First-principles data

When the etch step (*O)3Si(OH) + HF(g) → (*O)2SiF(OH) + *OH (HF breaking the Si-O back bond, with a neighbouring group of the surface as the proton's relay) on α-quartz SiO2 (10-10) slab, vicinal silanol coverage 7.6 nm⁻² (cell area 1.31 nm²) is calculated with HSE06-D3(BJ)//r²SCAN+rVV10 with a CCSD(T) cluster correction (remark: not checked against measurements), the adsorption energy E_ads before reaction (negative = exothermic) is -0.60 eV and the E_rxn (product minus isolated reactants) is -0.07 eV.